Calculated properties

With RPBE on r²SCAN geometries, we obtain for a Ni_Al center in Al2Au (space group Fm-3m) (rich limits set by the pure elements or spontaneous vacancies, ignoring other compounds) (remark: not checked against measurements) a Ni impurity formation energy in the Au-rich limit, referenced to bulk Ni of 0.33 eV and a Ni impurity formation energy in the Al-rich limit, referenced to bulk Ni of 0.96 eV. Calculations on a Cu_Al center in Al3Ru2 (space group I4/mmm) (the lowest of the inequivalent sites) with r²SCAN (remark: not checked against measurements) yield a heat of solution of copper (references: bulk Cu and bulk Al) of 1.84 eV. With DD-PBE0 on r²SCAN geometries, we obtain for interstitial Co in amorphous La2Hf2O7 (charge +1, Fermi level at mid-gap, mean over cells' lowest sites) (remark: not checked against measurements; a learned potential made the glass; the glass settled further in some cells) an E_sol vs. isolated Co atom of -2.85 eV. With r²SCAN, we obtain for a Ca_Hf center in HfC (space group Fm-3m) (remark: not checked against measurements) a heat of solution of calcium (references: bulk Ca and bulk Hf) of 4.58 eV. With PBEsol on r²SCAN geometries, we obtain for interstitial In in amorphous Ga2O3 (charge +1, Fermi level at mid-gap, mean over cells' lowest sites) (remark: not checked against measurements; a learned potential made the glass; charge or spin leaves the guest in some cells) a solution energy with bulk indium as the reference state of -1.69 eV and an E_sol vs. isolated In atom of -4.41 eV. Calculations on interstitial W in amorphous LaAlO3 (charge +5, Fermi level at mid-gap, mean over cells' lowest sites) with PBEsol on r²SCAN geometries (remark: not checked against measurements; a learned potential made the glass) yield a solution energy with bulk tungsten as the reference state of 1.62 eV and an E_sol vs. isolated W atom of -7.52 eV. Calculations on a Mg_Si center in TiSi (space group Pnma) with PBEsol on r²SCAN geometries (remark: not checked against measurements) yield a heat of solution of magnesium (references: bulk Mg and bulk Si) of 2.84 eV. With optB86b-vdW on r²SCAN geometries, we obtain for a Cd_N center in WN (space group Pm-3m) (remark: not checked against measurements) a dissolution energy of Cd with bulk Cd and N2 as reference states of 5.59 eV. With r²SCAN+rVV10 on rescaled r²SCAN geometries, we obtain for a Cl_i center in CoSi (space group P213) (most stable site, Cl next to 2 Co and 2 Si, host Si displaced off the lattice sites, Cl taken from HCl with release of H2) (remark: not checked against measurements; the small cell strains the interstitial, raising its energy) a solution energy without ZPE correction of 9.76 eV and a heat of solution with the ZPE correction calculated in r2SCAN of 9.79 eV. Calculations on an Os_Si center in RhSi (space group Pnma) (rich limits set by the pure elements or spontaneous vacancies, ignoring other compounds) with PBEsol on r²SCAN geometries (remark: not checked against measurements) yield an Os impurity formation energy in the Rh-rich limit, referenced to bulk Os of 2.90 eV and an Os impurity formation energy in the Si-rich limit, referenced to bulk Os of 4.67 eV. Calculations on interstitial Mg in amorphous Ta4N5 (relaxed from the largest voids, mean over sites) with PBEsol on r²SCAN geometries (remark: not checked against measurements; a learned potential made the glass; the glass settled further at some sites; an estimate, as the glass settled further at some sites) yield a solution energy with bulk magnesium as the reference state of -0.40 eV. Calculations on one Cl2 molecule in amorphous SiO2 with one OH group to six Si (modelled as Si36O75H6) (at one cell's lowest site, centred 3.23 Å from the nearest atom of the undisturbed glass, closest contact Cl to H 2.95 Å) with PBE0-D3(BJ) on r²SCAN+rVV10 geometries (remark: not checked against measurements; the glass is a bond-switching model) yield an incorporation energy relative to the isolated gas species (negative if bound) of -0.58 eV. With PBEsol on r²SCAN geometries, we obtain for a Zn_V center in V2N (space group P-31m) (rich limits set by the pure elements or spontaneous vacancies, ignoring other compounds) (remark: not checked against measurements) a Zn impurity formation energy in the V-rich limit, referenced to bulk Zn of 2.73 eV and a Zn impurity formation energy in the N-rich limit, referenced to bulk Zn of 1.04 eV. Calculations on a Ti_Ir center in AlIr (space group Pm-3m) with RPBE on r²SCAN geometries (remark: not checked against measurements) yield a heat of solution of titanium (references: bulk Ti and bulk Ir) of 1.40 eV. With r²SCAN, we obtain for Ca on Ta's site in Ta2N (space group P-31m) (rich limits set by the pure elements or spontaneous vacancies, ignoring other compounds) (remark: not checked against measurements) a Ca impurity formation energy in the Ta-rich limit, referenced to bulk Ca of 1.49 eV and a Ca impurity formation energy in the N-rich limit, referenced to bulk Ca of -0.06 eV. Calculations on interstitial Ca in amorphous Zr2Al2O7 (charge +2, Fermi level at mid-gap, mean over cells' lowest sites) with DD-PBE0 on r²SCAN geometries (remark: not checked against measurements; a learned potential made the glass) yield an E_sol vs. isolated Ca atom of -6.03 eV. Calculations on a Ti_Pt center in Al2Pt (space group Fm-3m) (rich limits set by the pure elements or spontaneous vacancies, ignoring other compounds) with PBEsol on r²SCAN geometries (remark: not checked against measurements) yield a Ti impurity formation energy in the Pt-rich limit, referenced to bulk Ti of 4.35 eV and a Ti impurity formation energy in the Al-rich limit, referenced to bulk Ti of 1.75 eV. With RPBE on r²SCAN geometries, we obtain for a La_Ta center in Ta (space group Im-3m) (remark: not checked against measurements) an E_sol(La) vs. bulk La of 2.38 eV. With r²SCAN, we obtain for Cd on Zr's site in ZrSi2 (space group Cmcm) (remark: not checked against measurements) a heat of solution of cadmium (references: bulk Cd and bulk Zr) of 4.76 eV. With optB86b-vdW on r²SCAN geometries, we obtain for an Au_C center in AlTi2C (space group P63/mmc) (remark: not checked against measurements) a solution energy of Au relative to bulk Au and diamond of 6.12 eV. With PBEsol on r²SCAN geometries, we obtain for a Sn_C center in MoC (space group P-6m2) (remark: not checked against measurements) a solution energy of Sn relative to bulk Sn and diamond of 8.24 eV. With RPBE on rescaled r²SCAN geometries, we obtain for F at a vacancy trap on the B sublattice of ZrB2 (space group P6/mmm) (F next to 3 Zr and 4 B, including the vacancy's formation, F taken from HF with release of H2, removed B referred to the pure element) (remark: not checked against measurements) a solution energy without ZPE correction of 5.73 eV and a heat of solution with the ZPE correction calculated in r2SCAN of 5.71 eV. Calculations on Cd on Nb's site in NbAl3 (space group I4/mmm) (rich limits set by the pure elements or spontaneous vacancies, ignoring other compounds) with r²SCAN (remark: not checked against measurements) yield a Cd impurity formation energy in the Nb-rich limit, referenced to bulk Cd of 3.75 eV and a Cd impurity formation energy in the Al-rich limit, referenced to bulk Cd of 1.82 eV. With optB86b-vdW on r²SCAN geometries, we obtain for a Zn_Si center in TiSi2 (space group Cmcm) (the lowest of the inequivalent sites) (remark: not checked against measurements) a heat of solution of zinc (references: bulk Zn and bulk Si) of 0.12 eV.